DFT results

Calculations on the reaction AcOH → OAc* + H* (by O-H scission, opening one of the surface's Si-Si bonds; AcOH = acetic acid) on H-capped silicon (100)-(2×1) surface, one H on each atom of the dimers (1.18 nm² cell) with r²SCAN+rVV10 (remark: not checked against measurements) yield a ΔE_rxn (separated reactants → adsorbed products) of -0.78 eV.

With r²SCAN, we obtain for an O atom (bonded to 3 In and 1 Zn; 3.44 Å from the defect) at an O vacancy holding one H (charge -1; as H on metal; the missing O was bonded to 3 In and 1 Zn; nearest metals In at 1.7 Å, Zn at 2.0 Å, Zn at 2.2 Å, Zn at 2.7 Å and Zn at 3.0 Å) in a-InZnO (In:Zn = 1:3) (remark: not checked against measurements; a learned potential made the glass; it may ionize in a larger cell; metals trap two of the electrons, and in HSE06 such forms are almost never as stable as charge +1; without the cell's charged background, about 0.2 eV higher per unit of positive charge; with the core hole its sign may differ) an O 1s XPS binding energy shift (initial-state approximation) referenced to the mean of all O sites in the defect-free film of -0.19 eV and an initial-state O 1s core-level shift (CLS) from the same atom's binding energy in the pristine structure of -0.10 eV.